Simulation summary

| formula | symmetry | method | remark | excess enthalpy over a mechanical mixture of R3̄ SrGaB₂O₆ and R3̄ SrGaB₂S₆ [meV/atom] |
|---|---|---|---|---|
| SrGaB2S2O4 | P-1 | HSE06 | doubtful: the cell and its end members may not have kept one structure | -118.1 |